According to bond-order (force field), Cd₄ZnTe₅ (space group Imm2, #44) has a cell volume per atom of 32.6 A^3/atom.
According to DFT-HSE06, a (11-20)-oriented MgZn₂S₃ surface (space group P3m1, #156) (7.7 Å film) has an ionisation energy of 6.86 eV.
According to DFT-PBEsol, a neutral Mn monovacancy (V_Mn) in Mn₂IrPd (space group C2/m, #12) (32-atom cell) has an average nearest-neighbor outward relaxation at the defect site of -0.016 Å and a maximum atomic displacement in the host lattice of 0.060 Å.
At the DFT-PBE level, MgCdSSe (space group P3m1, #156) shows a cell volume per atom of 26.4 A^3/atom.